Formula; Symmetry; System; Theory; Remark; Result
ZnCaAsH (11-20); R-3m; 8.2 Å thick film; hybrid DFT (HSE06); -; EA 2.5 eV
Ga3TiO6; R3; -; hybrid DFT (HSE06); doubtful: the run may have ended in a false, metastable or unconverged electronic or spin state; calculated band gap 0.0 eV
Al2Ru3B2; Cmmm; Si_Al defect, 1 of 10 replaced; DFT-PBEsol; -; energy of substitution 0.3 eV
ZnSb2; P43212; (100) surface, 8.9 Å film; hybrid DFT (HSE06); -; EA 3.8 eV
VPt2Pd; P4/mmm; neutral N interstitial, 32-atom cell; vdW-DF2; -; "D(E) averaged from about 0.4 eV below to about 0.4 eV above EF 1.048 states/eV per atom; electron spin polarization in an energy window around EF 49.36 %; total magnetization of the cell 9.6 μB; largest local magnetic moment (spin contribution) 1.237 μB"
Hg5ZnTe6; P3m1; neutral Hg vacancy (site 5 of 5), 48-atom cell, from the pure elements; hybrid DFT (HSE06); doubtful: it includes the strain energy of another functional's geometry; formation energy E_f 2.1 eV
Fe2Ge; P-62m; -; DFT-PBEsol; -; "transverse acoustic velocity vT in polycrystalline form 2.537 km s⁻¹; elastic-constant Debye temperature TD 371.8 K"
Ni7Nb; P-6m2; -; AM05; doubtful: the average over energy may be far from the value at the Fermi level itself, and can even change the other way; D(E) averaged from about 0.4 eV below to about 0.4 eV above EF 1.439 states/eV per atom